First-principles data

Calculations on YCuTe2 (P3m1) with derived from a calculation of effective masses (r2SCAN on HSE06's structure, without spin-orbit coupling) yield an electron Fermi surface complexity factor of 5.0.